{"compound": "Heusler HfPd2Sn", "space_group": "Fm-3m", "method": "TPSS", "formation energy per atom [eV atom⁻¹]": -0.74}
{"compound": "trigonal CsScCdCl6", "space_group": "P312, No. 149", "method": "PET-MAD-S 1.6 (machine-learned potential)", "formation energy per atom [eV atom⁻¹]": -2.11}
{"compound": "triclinic Au2P2Se3S", "space_group": "P1, No. 1", "method": "rVV10", "formation energy per atom [eV atom⁻¹]": -0.04}
{"compound": "tetragonal AgScSnO4", "space_group": "I-4, No. 82", "method": "WC", "formation energy per atom [eV atom⁻¹]": -1.73}
{"compound": "tetragonal Pb2HfO4", "space_group": "P42/mbc, No. 135", "method": "r2SCAN+rVV10", "formation energy per atom [eV atom⁻¹]": -2.36}
{"compound": "cubic Sr2AuP", "space_group": "Fm-3m, No. 225", "method": "SOGGA11", "formation energy per atom [eV atom⁻¹]": -0.83}
{"compound": "orthorhombic La3Y3Hg3Mg2Al", "space_group": "Imm2, No. 44", "method": "MACE-MPA-0 (machine-learned potential)", "formation energy per atom [eV atom⁻¹]": -0.34}
{"compound": "rhombohedral MgSiS3", "space_group": "R-3, No. 148", "method": "r2SCAN+D3(BJ)-ATM", "formation energy per atom [eV atom⁻¹]": -1.06}
{"compound": "rhombohedral InB4NAs4", "space_group": "R3m, No. 160", "method": "DFT (PBEsol)", "formation energy per atom [eV atom⁻¹]": -0.06}
{"compound": "trigonal Ti3TaIn2C2", "space_group": "P3m1, No. 156", "method": "DFT (PBEsol)", "formation energy per atom [eV atom⁻¹]": -0.71}
{"compound": "tetragonal LiSr2CuO4", "space_group": "P4/mmm, No. 123", "method": "DFT (r2SCAN)", "formation energy per atom [eV atom⁻¹]": -2.15}
{"compound": "rhombohedral Mg3AlGaSe6", "space_group": "R3m, No. 160", "method": "MACE-MPA-0 (machine-learned potential)", "formation energy per atom [eV atom⁻¹]": -0.91}